DFT results

We ran r2SCAN on Sc$_{2}$Zn$_{2}$Ga intermetallic [P4/mbm, no. 127] and found that its R(450 nm) is 52 %, its R(550 nm) is 51 %, its R(633 nm) is 51 % and its R(650 nm) is 54 %.

We ran r2SCAN+rVV10 shifted to the HSE06 gap on BaSrCdSb2 [Cmc21] and found that its refractive index along the a axis at 589 nm is 4.61, its n (E ∥ b, λ = 589 nm) is 4.00 and its n$_{c}$(589 nm) is 3.85.